Calculated properties

According to r2SCAN meta-GGA, ordered Zr₀.₅Ti₀.₅In₀.₅Al₀.₅ [P4mm] has an E_f of -0.39 eV atom⁻¹. According to r²SCAN+rVV10, BiSb [Pmma] has an E_f of 0.01 eV atom⁻¹. At the r²SCAN+rVV10 level, Hg₃Te₃SO₁₂ [P1̄] shows an E_f of -1.02 eV atom⁻¹. According to r²SCAN+rVV10, TlSb [C2/m] has an E_f of 0.01 eV atom⁻¹. At the r2SCAN meta-GGA level, CaY₂Ga₂ [P4/mbm] shows an E_f of -0.56 eV atom⁻¹. According to r²SCAN+rVV10, Ag₃SbSe₄ [I4̄2m] has an E_f of -0.12 eV atom⁻¹. According to r2SCAN meta-GGA, SrNi₆Zn₆ [Immm] has an E_f of -0.18 eV atom⁻¹. According to r2SCAN meta-GGA, MgPt₈ [I4/mmm] has an E_f of -0.29 eV atom⁻¹. At the r2SCAN meta-GGA level, MnAu14Zn [Amm2] shows an E_f of -0.06 eV atom⁻¹. According to r²SCAN+rVV10, Rb₂Ce₂US₆ [C2/m] has an E_f of -2.02 eV atom⁻¹. At the r2SCAN meta-GGA level, Sc₆NS₅ [C2/m] shows an E_f of -2.08 eV atom⁻¹. According to r2SCAN meta-GGA, Rh₄SiP [R3̄m] has an E_f of -0.81 eV atom⁻¹. According to r2SCAN meta-GGA, LuRu [Pm3̄m] has an E_f of -0.45 eV atom⁻¹. At the r2SCAN meta-GGA level, OsOF₃ [P2₁2₁2₁] shows an E_f of -1.75 eV atom⁻¹. According to r²SCAN+U, Bi₃CoO₆ [Cmc2₁] has an E_f of -1.25 eV atom⁻¹. At the r2SCAN meta-GGA level, Sc₂Nb₄Sn₃C₃ [C2/c] shows an E_f of -0.63 eV atom⁻¹.